compound  symmetry  theory  result
B3 O6 Sb1  C2, monoclinic  r2SCAN with spin–orbit coupling  spin splitting of the valence band 10 meV; valence-band spin-splitting constant 0.12 eV Å; magnitude of the conduction-band spin splitting 17 meV; conduction-band spin-splitting coefficient α 0.22 eV Å
O8 P2 Rb3 Sc1  P-3m1, trigonal  r2SCAN with spin–orbit coupling  spin splitting of the valence band 0.00 meV; valence-band spin-splitting constant 0.00 eV Å; magnitude of the conduction-band spin splitting 0.00 meV; conduction-band spin-splitting coefficient α 0.00 eV Å
Bi1 Cl6 Cu2 K1  R-3, rhombohedral  r2SCAN with spin–orbit coupling  spin splitting of the valence band 0.00 meV; valence-band spin-splitting constant 0.00 eV Å; magnitude of the conduction-band spin splitting 0.00 meV; conduction-band spin-splitting coefficient α 0.00 eV Å
RbKLiAlF6  R-3m  r2SCAN with spin–orbit coupling  spin splitting of the valence band 0.00 meV; valence-band spin-splitting constant 0.00 eV Å; magnitude of the conduction-band spin splitting 0.00 meV; conduction-band spin-splitting coefficient α 0.00 eV Å
Ir1 Li1 Pb1 Zr1  F-43m, cubic  r2SCAN with spin–orbit coupling  spin splitting of the valence band 0.00 meV; valence-band spin-splitting constant 0.07 eV Å; magnitude of the conduction-band spin splitting 220 meV
Ni1 Pd2 Rb2 S4  Fmmm, orthorhombic  r2SCAN with spin–orbit coupling  spin splitting of the valence band 0.00 meV; valence-band spin-splitting constant 0.00 eV Å; magnitude of the conduction-band spin splitting 0.00 meV; conduction-band spin-splitting coefficient α 0.00 eV Å
CsTiON  Pca21  r2SCAN with spin–orbit coupling  spin splitting of the valence band 0.00 meV; magnitude of the conduction-band spin splitting 25 meV
ZnF<sub>2</sub>·4H<sub>2</sub>O  Pca2<sub>1</sub>, orthorhombic  r2SCAN with spin–orbit coupling  spin splitting of the valence band 0.00 meV; magnitude of the conduction-band spin splitting 0.00 meV
Cl7 K1 Mg2 Rb2  I4/mmm, tetragonal  r2SCAN with spin–orbit coupling  spin splitting of the valence band 0.00 meV; valence-band spin-splitting constant 0.00 eV Å; magnitude of the conduction-band spin splitting 0.00 meV; conduction-band spin-splitting coefficient α 0.00 eV Å
C<sub>12</sub>H<sub>14</sub>I<sub>2</sub>N<sub>2</sub>O<sub>8</sub>  P-1, triclinic  r2SCAN with spin–orbit coupling  spin splitting of the valence band 0.00 meV; valence-band spin-splitting constant 0.00 eV Å; magnitude of the conduction-band spin splitting 0.00 meV; conduction-band spin-splitting coefficient α 0.00 eV Å
stannic chloride  P2<sub>1</sub>/c, monoclinic  r2SCAN with spin–orbit coupling  spin splitting of the valence band 0.00 meV; valence-band spin-splitting constant 0.00 eV Å; magnitude of the conduction-band spin splitting 0.00 meV; conduction-band spin-splitting coefficient α 0.00 eV Å
C16H15N3O2S  P-1  r2SCAN with spin–orbit coupling  spin splitting of the valence band 0.00 meV; valence-band spin-splitting constant 0.00 eV Å; magnitude of the conduction-band spin splitting 0.00 meV; conduction-band spin-splitting coefficient α 0.00 eV Å
BaTiGe2O7  C2  r2SCAN with spin–orbit coupling  spin splitting of the valence band 2 meV; valence-band spin-splitting constant 0.05 eV Å; magnitude of the conduction-band spin splitting 0.00 meV
NaBa3SbO6  R-3c  r2SCAN with spin–orbit coupling  spin splitting of the valence band 0.00 meV; valence-band spin-splitting constant 0.00 eV Å; magnitude of the conduction-band spin splitting 0.00 meV; conduction-band spin-splitting coefficient α 0.00 eV Å
C<sub>14</sub>H<sub>9</sub>F<sub>3</sub>N<sub>4</sub>O  P-1, triclinic  r2SCAN with spin–orbit coupling  spin splitting of the valence band 0.00 meV; valence-band spin-splitting constant 0.00 eV Å; magnitude of the conduction-band spin splitting 0.00 meV; conduction-band spin-splitting coefficient α 0.00 eV Å
Ag1 O8 Rb3 Se2  P-3m1, trigonal  r2SCAN with spin–orbit coupling  spin splitting of the valence band 0.00 meV; valence-band spin-splitting constant 0.00 eV Å; magnitude of the conduction-band spin splitting 0.00 meV; conduction-band spin-splitting coefficient α 0.00 eV Å
aluminium sulphide  Cc, monoclinic  r2SCAN with spin–orbit coupling  spin splitting of the valence band 0.00 meV; magnitude of the conduction-band spin splitting 0.00 meV
B2 Ba1 Se6  Cmce, orthorhombic  r2SCAN with spin–orbit coupling  spin splitting of the valence band 0.00 meV; valence-band spin-splitting constant 0.00 eV Å; magnitude of the conduction-band spin splitting 0.00 meV; conduction-band spin-splitting coefficient α 0.00 eV Å
Sr2CaWO6  Pmmn  r2SCAN with spin–orbit coupling  spin splitting of the valence band 0.00 meV; valence-band spin-splitting constant 0.00 eV Å; magnitude of the conduction-band spin splitting 0.00 meV; conduction-band spin-splitting coefficient α 0.00 eV Å
Cs5AtCl4  I4/m  r2SCAN with spin–orbit coupling  spin splitting of the valence band 0.00 meV; valence-band spin-splitting constant 0.00 eV Å; magnitude of the conduction-band spin splitting 0.00 meV; conduction-band spin-splitting coefficient α 0.00 eV Å
K2TiTeS2  Cmcm  r2SCAN with spin–orbit coupling  spin splitting of the valence band 0.00 meV; valence-band spin-splitting constant 0.00 eV Å; magnitude of the conduction-band spin splitting 0.00 meV; conduction-band spin-splitting coefficient α 0.00 eV Å
Na2ScInO4  P2/m  r2SCAN with spin–orbit coupling  spin splitting of the valence band 0.00 meV; valence-band spin-splitting constant 0.00 eV Å; magnitude of the conduction-band spin splitting 0.00 meV; conduction-band spin-splitting coefficient α 0.00 eV Å
C<sub>4</sub>H<sub>14</sub>CdCl<sub>2</sub>N<sub>2</sub>O<sub>5</sub>S  P2<sub>1</sub>, monoclinic  r2SCAN with spin–orbit coupling  spin splitting of the valence band 0.00 meV; magnitude of the conduction-band spin splitting 0.00 meV
B1 O5 Sb1 Zn1  C2/c, monoclinic  r2SCAN with spin–orbit coupling  spin splitting of the valence band 0.00 meV; valence-band spin-splitting constant 0.00 eV Å; magnitude of the conduction-band spin splitting 0.00 meV; conduction-band spin-splitting coefficient α 0.00 eV Å